DFT results

orthorhombic Mo3SnSe8 (space group No. 25)
functional: rev-vdW-DF2
theoretical density: 6.538 g/cc
mean distance to the closest neighbouring atom: 2.567 Å
a-axis lattice constant: 3.367 Å
lattice constant b: 12.78 Å
unit-cell edge length c: 6.127 Å
Se-site bond length averaged over the 3 nearest neighbours: 2.604 Å

monoclinic CuBiV2O7 (space group No. 5)
functional: GGA-PBEsol
V/N: 13 Å³ per atom

monoclinic Hf2Sn2S7Se (space group No. 8), +2% biaxial (001) strain at constant perpendicular cell length
functional: GGA-PBEsol
remark: doubtful: the gap is so narrow that the bands may be inverted
conduction-band effective mass: 0.51 m₀

orthorhombic In4Al2P5As (space group No. 25), in the Ga4Al2P5As lattice
functional: GGA-PBE
theoretical E_g (direct): 1.524 eV

trigonal LiNiO6Br (space group No. 149)
functional: GW (G0W0 from PBE)
theoretical E_g (direct): 2.250 eV

trigonal InAlP2 (space group No. 156)
functional: PBE0@PBE
theoretical band gap: 2.8 eV
experiment: Al0.5In0.5P (alloy, F-43m): smallest direct gap = 2.61 eV (film, 6e+17 carriers per cm³, p-type cladding layer in laser structure, photoreflectance)

Cd2Hg3Se3Te2 (space group R3m)
functional: Stillinger-Weber (force field)
elastic modulus C44: 17.79 GPa
polycrystalline Poisson's ratio ν (Hill average): 0.320
polycrystalline longitudinal sound velocity: 3.184 km s⁻¹
v_t (polycrystal): 1.640 km s⁻¹
elastic Debye temperature θ_D: 175.4 K

monoclinic Ag11CuSn4 (space group No. 6), -1% biaxial strain parallel to (001)
functional: GGA-PBE
ΔE vs. the undeformed cell: 1.249 meV atom⁻¹
mean in-plane normal stress in the tension-positive convention: -1.062 GPa